Simulation summary

Within r²SCAN, the point defect Cu_Au in Au2In (I4/mmm) (1 in 18) is found to have a substitution energy of 0.36 eV.

Within MACE-MPA-0+D3(BJ) (machine-learned potential), the point defect Se_O in HgO (P3_221) (1 in 12) is found to have a substitution energy of 0.97 eV.

The point defect P_O in La3SnO2 (I4/mmm) (1 in 10) was studied in GGA-PBEsol, where its substitution energy equals 4.75 eV.

The point defect P_Te (site 3 of 3) in ZrMoSeTe3 (P3m1) (1 in 12) was studied in HSE (remark: doubtful: it includes the strain energy of another functional's geometry), where its substitution energy equals 1.33 eV.

The point defect Y_Ba in ordered Ba0.5Ca0.5O (Pnma) (1 in 8) was studied in GGA-PBEsol, where its substitution energy equals 0.33 eV.

The point defect Pb_Ga in Cu2Ga2SeTe3 (C2) (1 in 8) was studied in SevenNet-0 (machine-learned potential), where its substitution energy equals 0.73 eV.

The point defect Mg_Ag (next to 6 Al and 3 Y) in YAgAl (P31m) (1 in 9) was studied in r²SCAN, where its substitution energy equals 0.83 eV.

The point defect Ni_Co (next to 4 Co, 4 Ru and 4 Ta) in Ta2Ru3Co3 (P4mm) (1 in 12) was studied in GGA-PBEsol, where its substitution energy equals -0.26 eV.

Within HSE, Ga substituting for Si (3-fold site) in LaPtSi2 (C2/c) (1 in 16) (remark: doubtful: it includes the strain energy of another functional's geometry) is found to have a substitution energy of 0.16 eV.

Fe substituting for Bi in Ba4ScBi3O12 (Im-3m) (1 in 6) was studied in r²SCAN, where its substitution energy equals -1.47 eV.

Within HSE, the point defect Mg_Sn in La3Sn4Bi (I4/mcm) (1 in 16) is found to have a substitution energy of 0.14 eV.

The point defect P_Ge (site 4 of 4) in Sn5Ge7 (P2) (1 in 14) was studied in GGA-PBEsol, where its substitution energy equals 0.29 eV.

Ga substituting for Al (13-fold site) in Ti6Pt7Al16 (Fm-3m) (1 in 16) was studied in r²SCAN, where its substitution energy equals 0.63 eV.

The point defect Zn_As in a sheet of AsP (1 in 16) was studied in PET-OMat-S (machine-learned potential), where its substitution energy equals 0.36 eV.

The point defect Pd_Ni (next to 8 Al, 4 Ir, 1 Ni and 1 Pt) in IrPtNi2Al4 (Cm) (1 in 8) was studied in SCAN+rVV10 (remark: doubtful: it includes the strain energy of another functional's geometry), where its substitution energy equals -0.34 eV.

The point defect Li_Si in C-type Lu2Si2O7 (1 in 6) was studied in HSE, where its substitution energy equals 11.35 eV.